Calculated properties

dried a-SiO₂ with strained, exposed Si atoms and 1.4 free OH groups per nm², C atom (in C2H6N; bonded to 3 H and N; one of 2 alike) of reacted ZrCp(NMe2)3 (split into C9H17N2Zr (on O) and C2H6N (on Si)), coverage 0.69 per nm² / r²SCAN on r²SCAN+rVV10 geometries (remark: one small patch, and a learned potential made the glass; the surface is metastable, as it has a lower form; other products may be lower) / Bader charge of C (ground state): 0.37 e / Bader charge of C (with the core hole, counting its charge): -0.76 e / adsorbate's gain of Bader electrons with the core hole (which overstates the charge transfer): 0.10 / range of the initial-state C 1s shifts over the like atoms (highest less lowest): 0.22 eV
Ru(0001)-(2×2) with 0.25 ML of O in hcp sites, C atom (in C7H9; bonded to H and 2 C, and to Ru of the surface; C-C 1.46 Å, C-surface Ru 2.15 Å) of the adsorbed product of the step Ru(EtCp)2 → Ru(EtCp)* + EtCp*, coverage 0.99 per nm² / r²SCAN on r²SCAN+rVV10 geometries (remark: the product may have lower forms) / Bader charge of C (ground state): -0.09 e / Bader charge of C (with the core hole, counting its charge): -1.15 e / adsorbate's gain of Bader electrons with the core hole (which overstates the charge transfer): 0.90
bare monoclinic HfO2(-111), C atom (bonded to 2 H, N and C; one of 3 alike) of intact adsorbed Hf(NEtMe)4, coverage 0.76 per nm² / r²SCAN on r²SCAN+rVV10 geometries / Bader charge of C (ground state): 0.42 e / Bader charge of C (with the core hole, counting its charge): -0.74 e / adsorbate's gain of Bader electrons with the core hole (which overstates the charge transfer): 0.16 / range of the initial-state C 1s shifts over the like atoms (highest less lowest): 0.17 eV
clean Mo(110), C atom (bonded to H and 2 C, and to 2 Mo of the surface) of intact adsorbed CoCp2, coverage 0.89 per nm² / r²SCAN on r²SCAN+rVV10 geometries (remark: partly dissociated, with a bond stretched by over 18%) / Bader charge of C (ground state): -0.36 e / Bader charge of C (with the core hole, counting its charge): -1.18 e / adsorbate's gain of Bader electrons with the core hole (which overstates the charge transfer): 0.83